{"formula": "S at the Σ11 (113)[1-10] symmetric tilt grain boundary in fcc Cu", "case": "one solute atom per 0.85 nm²", "xc": "r2SCAN", "remark": "not checked against measurements", "surface segregation energy from a substitutional site in bulk Cu, solute at its most stable site on either fracture surface (negative if bound) [eV]": -2.60}